First-principles data

compound & case & method & remark & result \\
\hline
the reaction MoO2I2* → MoO2I* + I* on Mo(110) precovered with 10.7 CO per nm² & 1.12 nm² cell & RPBE//rev-vdW-DF2 & the barrier may be too high, as the path starts above the reactants' lowest state; the saddle has no imaginary mode on a rigid slab; the layer rearranges into a higher form than its reference, and a lower one may exist & energy of the transition state relative to the gas-phase reactant 3.33 eV; energy of the transition state less that on the clean surface, both relative to the gas 7.02 eV \\
fluorinated bixbyite In2O3(111), with 10.1 F per nm² & etch step HCl(g) → Cl (on 1 In) + H (on 1 O) (HCl splitting its H-Cl bond, starting over In and O), 1.78 nm² cell & RPBE//r2SCAN+rVV10 & not checked against measurements; the surface has many forms, and lower ones may exist & adsorption energy before reaction (negative if bound) 0.20 eV; reaction energy (from the separated reactants to the product) -0.18 eV \\
Si(111), with one OH on each top Si atom & reaction O-H* + SiH3(NiPr2) → O-SiH3* + HNiPr2 (first ligand exchange), 1.15 nm² cell & r2SCAN+rVV10 & - & zero-point correction to the activation barrier (from the adsorbed state) 0.06 eV; zero-point correction to the transition-state energy (relative to the separated reactants) 0.09 eV; zero-point correction to the adsorption energy before reaction 0.03 eV; zero-point correction to the reaction energy (from the separated reactants to the separated products) 0.04 eV \\
hydroxylated monoclinic ZrO2 (-111) facet with 4.5 μ-OH groups per nm² & C atom (bonded to 2 H and 2 C; one of 2 alike) of intact adsorbed BuSH, areal coverage of 0.75 per square nanometer & r2SCAN+rVV10 & at best metastable, as a reacted form is lower; a bond of the surface opens & bond length C-H 1.10 Å; shortest bond length C-C 1.52 Å; longest bond length C-C 1.53 Å; height above the adsorbate-free surface's top heavy atom 1.6 Å \\
gaseous TiCl3(NEtMe) & name: trichloro(ethylmethylamido)titanium & G0W0@ωB97X-D3(BJ)//ωB97X-D3(BJ) & not checked against measurements & binding energy of occupied level 1 (counted from the highest, with levels of like energy grouped) 9.7 eV; binding energy of occupied level 2 (counted from the highest, with levels of like energy grouped) 11.2 eV; binding energy of occupied level 3 (counted from the highest, with levels of like energy grouped) 11.6 eV; binding energy of occupied level 4 (counted from the highest, with levels of like energy grouped) 12.1 eV; binding energy of occupied level 5 (counted from the highest, with levels of like energy grouped) 12.4 eV; binding energy of occupied level 6 (counted from the highest, with levels of like energy grouped) 12.7 eV \\
germanium (100) surface, initially bare with p(2×2) buckled dimers, with 3.1 × 10¹⁴ I atoms/cm² adsorbed & 1.28 nm² surface cell & r2SCAN+rVV10 & - & mean Bader charge before the modification (surface Ge bonded to 1 I of the added atoms) 0.07 e; mean Bader charge after the modification (surface Ge bonded to 1 I of the added atoms) 0.26 e; mean length of the intact back bonds to Ge before the modification (surface Ge bonded to 1 I of the added atoms) 2.500 Å; mean length of the intact back bonds to Ge after the modification (surface Ge bonded to 1 I of the added atoms) 2.486 Å \\
the aqueous cleavage of the Si-H bond of Si(GeH3)3-H (a cluster model of SiGe) by NH2O⁻ & 3 further explicit waters, etchant at 1 mol/L, an alternative to the lowest path found, associative path & LC-ωPBE-D3(BJ)/SMD//B3LYP-D4 & this method missed its lab check; the vibrations don't confirm a saddle & Gibbs energy barrier at 25 °C (largest rise from the reactants or any minimum reached first) 91.9 kJ/mol \\
the transition state of the gas-phase ligand exchange Rh(Me-amd)(CO)2 + AlCl3 → RhCl(CO)2 + Al(Me-amd)Cl2 & singlet path, step 2 of 2; Me-amd: N,N'-dimethylacetamidinate & ωB97X-D3(BJ) & - & Al-N distance (bond that the reaction forms) 1.94 Å; Al-N Mayer bond order (bond that the reaction forms) 1.33 \\